Within r²SCAN+U+rVV10, copper chromate (P-1) is found to have a largest atomic moment of 0.70 μB, a magnetisation of 0.00 T and a lead of parallel spins over the best other order of -18.4 meV per magnetic atom. Zn35PtTe36 (Pmm2) was studied in r²SCAN+rVV10 (remark: the magnetic order is undecided), where its largest atomic moment equals 0.49 μB, its magnetisation equals 0.00 T, its size of the spin polarisation at Fermi level equals 0.00 % and its lead of parallel spins over the best other order equals -1 meV per magnetic atom.